Calculated properties

Hg on Si's site in beta-Si3N4 (P63/m) (charge -3, spin 1/2, about Cs symmetry, nucleus: N with 3 Si at 1.74 to 1.79 Å, 2.61 Å from the atom with the most spin) was studied in r2SCAN on HSE06 geometries (remark: this charge is never the stable one), where its ¹⁴N nuclear quadrupole coupling constant equals -2.02 MHz and its Voronoi atomic spin population ρ equals 0.089 electrons.
An O atom (in a molecule with no bond to the surface; bonded to C and Si; one of 3 alike) of intact adsorbed (3-aminopropyl)triethoxysilane on α-cristobalite SiO2(101) with 2.4 OSiMe3 and 2.4 OH per nm² (coverage 0.61 per nm²) was studied in HSE06 ΔSCF on r2SCAN+rVV10 geometries (remark: its lab check passed, but had no case like this; one of several forms of this termination), where its binding energy E$_b$ of the oxygen 1s level with respect to the vacuum level of the surface without adsorbates (calibrated to one measured line) equals 536.98 eV and its XPS chemical shift of O 1s from the substrate component equals -0.25 eV.